When Fr2Co3S4 (Ibam) is calculated with r2SCAN, the Curie Weiss temperature is -694 K.
We ran r2SCAN on FePd5Pt6 (Cmmm) and found that its states at the Fermi level per eV per atom of its element (Fe 3d) is 0.34, its states at the Fermi level per eV per atom of its element (Pd 4d) is 0.88 and its states at the Fermi level per eV per atom of its element (Pt 5d) is 0.93.
When Y<sub>2</sub>Ir<sub>2</sub>Al<sub>3</sub> (C2/m) is calculated with r2SCAN (remark: metallic, and in good metals electrons carry most of the heat), the bulk over shear modulus is 2.12, the longitudinal sound speed is 4.89 km/s, the transverse sound speed is 2.63 km/s, the mean sound speed is 2.94 km/s, the Debye temperature is 327 K and the minimum lattice thermal conductivity is 0.79 W/(m K).
When Sc<sub>2</sub>VInN (P4/mmm) is calculated with r²SCAN + spin-orbit coupling, the orbital moments (spins along c, V) is -0.022 μB and the orbital moments (spins along a, V) is -0.025 μB.